Crystal; Symmetry; System; Method; Remark; Result
MgCd2Zn3O6; R3; -; PBEsol; -; electron effective mass m* 0.13 mₑ
InAlGa2O6; R3; -; r²SCAN; -; E_mix (ref. InAl3O6 and InGa3O6, both R3) 1.778 meV/atom
PbSiGe2; P3m1; (11-20) slab, film thickness 6.3 Å; PBE; -; "mean nearest-neighbour distance 2.515 Å; film thickness measured between the outermost atomic centers 5.370 Å; shortest nearest-neighbor distance 2.373 Å"
TlInS2-II; R-3m; (11-20) surface, 5.8 Å film; PBEsol; -; VBM depth below vacuum 4.84 eV
RuPt; P-6m2; neutral N interstitial, 36-atom cell; LDA; -; DOS near E_F (about ±0.4 eV) 1.290 states/eV per atom
K2TaSbO6; P4/mmm; N incorporated on the O sublattice (next to 2 Ta), N doping level: 3.33%; r²SCAN; -; "net spin magnetic moment per cell 1 μ_B; highest spin moment of any atom 0.607 μ_B"
SnGe5C6; P31m; -; PBEsol; -; static ε_r 11.5
HfZr3O8; Amm2; -; HSE06@PBE; -; "theoretical largest energy gap near the Fermi level 6.162 eV; theoretical HOMO-LUMO gap 6.162 eV"
In6SbAs2P3; P31m; Fe incorporated on the In sublattice (next to 2 As, 1 P and 1 Sb), 1 of 18 replaced; WC; doubtful: it includes the strain energy of another functional's geometry; substitution energy 1.59 eV
CdCl2-type CdBr2; R-3m; two-dimensional structure, layer count 2; r2SCAN+D3(BJ); -; CBM depth below vacuum 3.83 eV
K4Ta3NbS12; R3m; -; PET-MAD-S 1.6 (machine-learned potential); -; highest Γ-point phonon frequency of the simulation cell 484.6 cm^-1
K4ZnP2; R-3m; -; HSE06@PBE; -; theoretical smallest valence-to-conduction band gap at the same k-point 1.764 eV
IrCo2Ag; Pmmm; -; PBEsol; without LO-TO splitting; maximum zone-center phonon frequency (no LO-TO splitting) 230 cm^-1
In2NSb; R3m; (11-20) slab, film thickness 3.9 Å; PBE; doubtful: it includes the strain energy of another functional's geometry; γ_surf 0.12 J m⁻²
rock-salt ScN; -; (110) slab, film thickness 4.7 Å; revPBE; -; vacuum work function 2.69 eV
Ta2AsP; Imm2; Hf substituting for Ta (next to 2 As and 4 P), 1 in 18; LDA; -; DOS near E_F (about ±0.4 eV) 0.236 states/eV per atom